Simulation summary

Compound  Space group  Method  Result
manganese tungsten molybdenum oxide (Mn2WMoO6)  P1  r2SCAN+U  largest atomic moment 4.12 μB; magnetisation 0.00 T; lead of parallel spins over the best other order -63 meV per magnetic atom
Mn-Ni-Cd compound MnNi2Cd  Fm-3m  r2SCAN  largest atomic moment 3.84 μB; magnetisation 1.09 T; size of the spin polarisation at Fermi level 24 %; lead of parallel spins over the best other order 41 meV per magnetic atom